formula & space group & system & theory & density of states within about 0.2 eV of the Fermi level [states/eV per atom] \\
\hline
V$_5$Ru$_2$Fe & I4/mmm & (1 0 0) facet, t$_{film}$ = 6.2 Å & HISS & 0.525 \\